Computed values

We ran HSE on strontium-site lanthanum in Al4NiPt3Sr2 in C222 (1 in 6) and found that its density of states within about 0.4 eV of the Fermi energy is 0.426 states/eV per atom.

When B2MoV in Pmc21 is calculated with GGA-PBEsol, the density of states within about 0.4 eV of the Fermi energy is 0.468 states/eV per atom, the G_H is 211.0 GPa, the aggregate Young's modulus Y (VRH) is 516.1 GPa, the highest Γ-point phonon frequency of the simulation cell is 741.1 cm⁻¹, the ΔH_mix relative to VB (Pnma) and MoB (Pnma) is -22.74 meV atom⁻¹ and the polycrystalline Poisson's ratio ν (Hill average) is 0.223.